DFT results

Q: What does r2SCAN+rVV10 give for the zinc beryllium telluride ZnBeTe2 (space group P3m1, trigonal)?
A: The bulk modulus is 56 GPa.

Q: What does r2SCAN with spin–orbit coupling give for the rubidium lithium scandium chloride RbLi2ScCl6 (space group R-3, rhombohedral)?
A: The r²SCAN bandgap including SOC is 4.50 eV.

Task: estimate the DFT-r2SCAN result for the barium copper arsenide BaCu4As3 (space group P4/mmm, tetragonal).
Answer: imaginary part of the interband dielectric function at 3 eV 5.3 and imaginary part of the interband dielectric function at 5 eV 8.6

Q: What does DFT-r2SCAN give for CaPtAuIn2 intermetallic (space group P4/nmm, tetragonal)?
A: The imaginary part of the interband dielectric function at 0.5 eV is 88, the imaginary part of the interband dielectric function at 0.75 eV is 60, the imaginary part of the interband dielectric function at 1 eV is 42, the imaginary part of the interband dielectric function at 1.25 eV is 25, the imaginary part of the interband dielectric function at 1.5 eV is 17 and the imaginary part of the interband dielectric function at 2 eV is 9.9.

Q: What does DFT-HSE06 give for Rb2BaPa2S7 (space group I4/mmm)?
A: The calculated smallest valence-to-conduction band separation at the same k-point is 2.49 eV, the calculated electronic band gap E_g with SOC included is 2.04 eV and the calculated spin-orbit-corrected direct band-gap energy is 2.30 eV.

Q: What does DFT-r2SCAN give for BaW2P2 (space group I4/mmm)?
A: The electric field gradient V_zz at P is -2.57 ×10²¹ V/m² and the η of the EFG at P is 0.00.

Task: estimate the DFT-r2SCAN result for the magnesium scandium hafnium nitride MgScHf2N4 (space group Imma, orthorhombic).
Answer: unscreened plasma energy of the conduction electrons 4.96 eV, smallest principal value of unscreened ħω_p 4.68 eV, ħω of the lowest plasmon 1.89 eV, width Δ(ħω) of the transparency band above the plasmon 1.18 eV, solar absorptance of an opaque sample 49 % and visible light transmission (VLT) through a 10 nm film 94 %

Q: What does r2SCAN+rVV10 give for the rubidium neptunium sulfide Rb5NpS6 (space group C2/m, monoclinic)?
A: The hole effective mass at 18° from the c axis is 2.7 m0, the hole eff. mass (18° from bc-plane normal) is 6.0 m0 and the b-axis hole mass m_h,b is 11 m0.

Task: estimate the DFT-r2SCAN result for YNi2In5 intermetallic (space group Immm, orthorhombic).
Answer: mean Bader atomic volume of yttrium 19.2 Å³, mean Bader atomic volume of nickel 17.6 Å³ and mean Bader atomic volume of indium 22.3 Å³

Q: What does r2SCAN+U give for the lithium nickel cobalt fluoride LiNiCo2F8 (space group Cmmm, orthorhombic)?
A: The visible light transmission (VLT) through a 10 nm film is 97 %, the hyperbolic bandwidth is 0.31 eV and the average interband contribution to Im(ε) in the 800–2500 nm range is 0.02.

Task: estimate the DFT-r2SCAN result for YZn2Ga intermetallic (space group P6_3/mmc, hexagonal).
Answer: Drude plasma energy ħΩ_p 3.04 eV, square root of the mean-square Fermi velocity 6.53 ×10⁵ m/s, ρ·λ 36.9 ×10⁻¹⁶ Ω m², plasma frequency along the direction where it is lowest 2.95 eV, max. plasma freq. 3.20 eV and ρλ along the most favorable axis 34.6 ×10⁻¹⁶ Ω m²

Q: What does DFT-r2SCAN give for Pa2MgSb2N2 (space group C2/m, monoclinic)?
A: The per-atom electron population of the occupied Sb(5p) states is 3.7, the centre of gravity of the occupied Sb 5p states with respect to the top of the valence band is -2.26 eV, the per-atom electron population of the occupied N(2p) states is 3.8 and the centre of gravity of the occupied N 2p states with respect to the top of the valence band is -4.24 eV.

Task: estimate the r2SCAN with spin–orbit coupling result for the radium cerium oxide RaCeO3 (space group Imma, orthorhombic).
Answer: r²SCAN bandgap including SOC 2.20 eV

Q: What does DFT-r2SCAN give for Mg8IrZn2 intermetallic (space group Imm2, orthorhombic)?
A: The Drude plasma energy ħΩ_p is 5.38 eV, the square root of the mean-square Fermi velocity is 7.89 ×10⁵ m/s, the ρ·λ is 14.2 ×10⁻¹⁶ Ω m², the plasma frequency along the direction where it is lowest is 4.55 eV, the max. plasma freq. is 5.86 eV and the ρλ along the most favorable axis is 11.8 ×10⁻¹⁶ Ω m².

Task: estimate the r2SCAN+rVV10 result for the rubidium silver hafnium bromide RbAg2HfBr8 (space group P-1, triclinic).
Answer: electric field gradient V_zz at Rb -2.87 ×10²¹ V/m², η of the EFG at Rb 0.43, abs(C_Q) for Rb 9.25 MHz, maximum rubidium nuclear quadrupole resonance (NQR) frequency 4.77 MHz, electric field gradient V_zz at Ag -5.41 ×10²¹ V/m² and η of the EFG at Ag 0.60

Task: estimate the DFT-r2SCAN result for ZrCoRhIn intermetallic (space group F-43m, cubic).
Answer: single-crystal elastic constant C11 232 GPa, single-crystal elastic constant C12 124 GPa and single-crystal elastic constant C44 88.8 GPa

Q: What does r2SCAN with spin–orbit coupling give for ZrIrBi intermetallic (space group F-43m, cubic)?
A: The valence-band split-off energy is 0.71 eV, the spin splitting of the valence band is 0.00 meV and the spin splitting Δ_CB is 0.00 meV.

Q: What does DFT-HSE06 give for the strontium cobalt oxide Sr18Co12O35 (space group P1, triclinic)?
A: The largest sphere-integrated Co moment magnitude is 2.89 Bohr magnetons and the largest sphere-integrated O moment magnitude is 0.21 Bohr magnetons.

Q: What does DFT-r2SCAN give for Sc2CuAl3 (space group Pmm2)?
A: The Sc 3d PDOS at E_F (states/eV/Sc atom) is 1.08, the Cu 3d PDOS at E_F (states/eV/Cu atom) is 0.14 and the Al 3p PDOS at E_F (states/eV/Al atom) is 0.28.

Task: estimate the DFT-r2SCAN result for Ba4SrIn6 (space group P-6m2).
Answer: formation enthalpy -0.6 eV atom⁻¹

Task: estimate the DFT-r2SCAN result for UNpNiOs (space group F-43m).
Answer: imaginary part of the interband dielectric function at 0.5 eV 40, imaginary part of the interband dielectric function at 0.75 eV 49, imaginary part of the interband dielectric function at 1 eV 51, imaginary part of the interband dielectric function at 1.25 eV 53, imaginary part of the interband dielectric function at 1.5 eV 53 and imaginary part of the interband dielectric function at 2 eV 49

Q: What does r2SCAN+U give for PbV2(P2O7)2 (space group P-1)?
A: The per-atom electron population of the occupied Pb(6s) states is 1.9, the centre of gravity of the occupied Pb 6s states with respect to the top of the valence band is -6.91 eV, the per-atom electron population of the occupied Pb(6p) states is 0.7, the centre of gravity of the occupied Pb 6p states with respect to the top of the valence band is -5.27 eV, the per-atom electron population of the occupied V(3d) states is 3.0 and the centre of gravity of the occupied V 3d states with respect to the top of the valence band is -2.39 eV.

Task: estimate the DFT-HSE06 result for the barium zirconium nitride Ba5Zr2N6 (space group P-1, triclinic).
Answer: calculated smallest valence-to-conduction band separation at the same k-point 2.45 eV and calculated electronic band gap E_g with SOC included 2.38 eV

Q: What does DFT-r2SCAN give for Bi14WO24 (space group P1)?
A: The average net Bader charge per Bi atom is 1.92 e, the average net Bader charge per W atom is 2.86 e and the average net Bader charge per O atom is -1.24 e.

Q: What does DFT-r2SCAN give for Sr2IrPtZn6 intermetallic (space group Fm-3m, cubic)?
A: The L* is 65, the CIE a* is 0.00, the CIE b* is -6 and the chroma C* is 6.

Task: estimate the DFT-r2SCAN result for Sc2Co3Pt intermetallic (space group R-3m, rhombohedral).
Answer: reflectance at 450 nm 54 %, reflectance at 550 nm 59 %, reflectance at 633 nm 63 % and reflectance at 650 nm 63 %

Q: What does DFT-r2SCAN give for T2-Mo5SiB2?
A: The imaginary part of the interband dielectric function at 3 eV is 14 and the imaginary part of the interband dielectric function at 5 eV is 14.

Task: estimate the DFT-r2SCAN result for IrCuGa3 intermetallic (space group C2/m, monoclinic).
Answer: total DOS at the Fermi energy calculated with SOC 0.24 per eV per atom

Q: What does DFT-r2SCAN give for the lithium aluminum fluoride LiAlF4 (space group P2_1/c, monoclinic)?
A: The abs(C_Q) for Al is 10.1 MHz and the maximum aluminum nuclear quadrupole resonance (NQR) frequency is 3.03 MHz.

Task: estimate the DFT-r2SCAN result for the calcium gallium silicide CaGaSi (space group P-6m2, hexagonal).
Answer: average net Bader charge per Ca atom 1.37 e, average net Bader charge per Ga atom -0.52 e and average net Bader charge per Si atom -0.86 e

Task: estimate the DFT-r2SCAN result for Cu2GaSe2S (space group Cc, monoclinic).
Answer: single-crystal elastic constant C11 123 GPa, single-crystal elastic constant C12 56.4 GPa, single-crystal elastic constant C13 49.2 GPa, single-crystal elastic constant C22 117 GPa, single-crystal elastic constant C23 53.1 GPa and single-crystal elastic constant C33 125 GPa

Q: What does DFT-r2SCAN give for the lanthanum manganese iridium silicide La2MnIr4Si3 (space group P-4m2, tetragonal)?
A: The La 5d PDOS at E_F (states/eV/La atom) is 0.70, the La 4f PDOS at E_F (states/eV/La atom) is 0.081, the Mn 3d PDOS at E_F (states/eV/Mn atom) is 0.41, the Ir 5d PDOS at E_F (states/eV/Ir atom) is 0.36 and the Si 3p PDOS at E_F (states/eV/Si atom) is 0.41.